Computed values

AlVLa$_2$O$_6$ [P4/mmm] by RPBE → density of states N(E) averaged over approximately E$_F$ ± 0.2 eV 0.216 states/eV per atom, spin polarization around the Fermi energy 82.54 %
AuHfTeSe [R3m], under an applied pressure of 8 GPa by DFT-PBE → density of states N(E) averaged over approximately E$_F$ ± 0.2 eV 0.555 states/eV per atom, Fermi velocity averaged over the Fermi surface 5.026 10⁵ m/s
CrTi$_2$B$_2$ [P4/mbm] by DFT-PBE → density of states N(E) averaged over approximately E$_F$ ± 0.2 eV 0.570 states/eV per atom
RbVO2 [P4/mmm] by SCAN → density of states N(E) averaged over approximately E$_F$ ± 0.2 eV 0.740 states/eV per atom, Fermi velocity averaged over the Fermi surface 1.894 10⁵ m/s, spin polarization around the Fermi energy 100 %, maximum spin magnetic moment on a single atom 2.499 μ_B
VSe$_2$, 2D form by PW91 → density of states N(E) averaged over approximately E$_F$ ± 0.2 eV 0.476 states/eV per atom, spin polarization around the Fermi energy 75.92 %, maximum spin magnetic moment on a single atom 1.256 μ_B
Nb4VC2N3 [P-6m2], -2.25% uniaxial strain along [11-20], other dimensions held by PBE+SOC → density of states N(E) averaged over approximately E$_F$ ± 0.2 eV 0.471 states/eV per atom
AuPd$_6$In [P4/mmm] by DFT-PBEsol → density of states N(E) averaged over approximately E$_F$ ± 0.2 eV 0.927 states/eV per atom
AgO [P4$_2$/mmc], (001)-plane biaxial strain: +1.6%, cell clamped out of plane by DFT-PBE → density of states N(E) averaged over approximately E$_F$ ± 0.2 eV 0.436 states/eV per atom, Fermi velocity averaged over the Fermi surface 3.603 10⁵ m/s, energy relative to the unstrained structure 4.647 meV per atom, ⟨σ$_∥$⟩ (tension positive) 2.855 GPa
ZrWSe$_4$, 2D form by DFT-PBE → density of states N(E) averaged over approximately E$_F$ ± 0.2 eV 0.496 states/eV per atom
L12 Zn$_3$Ti, +1% uniaxial strain parallel to [110] by DFT-PBEsol → density of states N(E) averaged over approximately E$_F$ ± 0.2 eV 0.756 states/eV per atom, Fermi velocity averaged over the Fermi surface 3.559 10⁵ m/s, energy relative to the unstrained structure 0.169 meV per atom, σ (uniaxial, tension positive) 0.597 GPa
InCuO$_3$ [R3m], uniaxially strained by -2.4% along [0001], zero transverse strain by DFT-PBEsol → density of states N(E) averaged over approximately E$_F$ ± 0.2 eV 0.341 states/eV per atom, energy relative to the unstrained structure 6.164 meV per atom, σ (uniaxial, tension positive) -6.969 GPa
LaNbSe4 [P-4m2], at 1.5 GPa by DFT-PBEsol → density of states N(E) averaged over approximately E$_F$ ± 0.2 eV 0.313 states/eV per atom
ordered HfBr$_{1.5}$Cl$_{1.5}$ [Cm], biaxially strained by -1% in the (001) plane by PBE+D3(BJ) → density of states N(E) averaged over approximately E$_F$ ± 0.2 eV 0.658 states/eV per atom, energy relative to the unstrained structure 1.536 meV per atom, ⟨σ$_∥$⟩ (tension positive) -0.870 GPa
Ag4AsF [R-3m] by PBE+D3(BJ) → density of states N(E) averaged over approximately E$_F$ ± 0.2 eV 0.182 states/eV per atom
CoMn$_3$ [P4/mmm] by vdW-DF-C09 (remark: doubtful) → density of states N(E) averaged over approximately E$_F$ ± 0.2 eV 1.266 states/eV per atom, Fermi velocity averaged over the Fermi surface 1.955 10⁵ m/s, spin polarization around the Fermi energy 72.54 %, maximum spin magnetic moment on a single atom 2.432 μ_B
AgAl [C2/m], at the lattice parameters of AlCu by DFT (r2SCAN) → density of states N(E) averaged over approximately E$_F$ ± 0.2 eV 0.164 states/eV per atom
SnInAu$_2$Ni [P3m1], under an applied pressure of 4.5 GPa by DFT-PBE → density of states N(E) averaged over approximately E$_F$ ± 0.2 eV 0.397 states/eV per atom
Si$_4$C$_3$Ge [Pm] by DFT (LDA) → density of states N(E) averaged over approximately E$_F$ ± 0.2 eV 0.122 states/eV per atom
ordered Si$_{0.5}$Sn$_{0.5}$ [R3m], biaxially strained by -1% in the (0001) plane by DFT-PBE → density of states N(E) averaged over approximately E$_F$ ± 0.2 eV 0.111 states/eV per atom, ⟨σ$_∥$⟩ (tension positive) -1.141 GPa
BaNi$_2$GeSn [I4mm], +3% uniaxial strain parallel to [110] by DFT (r2SCAN) → density of states N(E) averaged over approximately E$_F$ ± 0.2 eV 0.606 states/eV per atom
V$_2$Co [Fm$\bar{3}$m] by RPBE → density of states N(E) averaged over approximately E$_F$ ± 0.2 eV 1.806 states/eV per atom, Fermi velocity averaged over the Fermi surface 2.256 10⁵ m/s
MoHfN$_2$ [P$\bar{6}$m2] by DFT-PBEsol → density of states N(E) averaged over approximately E$_F$ ± 0.2 eV 0.289 states/eV per atom, Fermi velocity averaged over the Fermi surface 2.417 10⁵ m/s
Zr$_2$TaN$_3$ [I4/mmm], +1.5% uniaxial strain parallel to [100] by r2SCAN+rVV10 → density of states N(E) averaged over approximately E$_F$ ± 0.2 eV 0.354 states/eV per atom
MnCoO$_2$ [R$\bar{3}$m] by RPBE → density of states N(E) averaged over approximately E$_F$ ± 0.2 eV 0.948 states/eV per atom, Fermi velocity averaged over the Fermi surface 0.846 10⁵ m/s, spin polarization around the Fermi energy 100 %, maximum spin magnetic moment on a single atom 4.397 μ_B